DFT results

* gamma′-tetranickel nitride: DFT-LDA N(E) within ~0.2 eV of EF 1.711 states/eV per atom, spin polarisation near the Fermi level -35.46 %, highest spin moment of any atom 0.571 μB
* NbCr3 (space group Immm): MACE-MPA-0 (machine-learned potential) (remark: without LO-TO splitting) highest optical phonon frequency at Γ 301 1/cm
* ScAl2B6 (space group P6/mmm): DFT-LDA (remark: doubtful: it includes the strain energy of another functional's geometry) formation energy -0.37 eV/atom
* Al4AsP3 (space group Amm2): DFT (PBEsol) theoretical minimum direct band gap 1.303 eV